Computed values

* CuAu-ordered AlGaAs2, Sc-on-Al substitution (Sc_Al), an ordered alloy: DD-RSH-CAM Sc–As nearest-neighbour bond length for charge 0 2.60 Å, off-center displacement of Sc (charge state 0) 0.02 Å